Calculated properties

crystal	space group	system	method	remark	quadrupole coupling eQVzz/h of ⁶³Cu [MHz]
wurtzite ZnO	P63mc	Cu on Zn's site next to a vacancy of Zn, charge 0, spin 3/2, about C1 symmetry, nucleus: Cu with 4 O at 1.82 to 1.94 Å, part of the defect and with the most spin	PBEsol on HSE06 geometries	not checked against measurements; another electronic state than HSE06's; sensitive to the k-mesh; rough, as it's sensitive to the k-mesh	-34.3
rutile titania	-	Ti-site Cu (CuTi), charge -1, spin 1, about D2h symmetry, nucleus: Cu with 6 O at 1.99 Å, part of the defect and with the most spin	PBEsol on HSE06 geometries	not checked against measurements	-13.1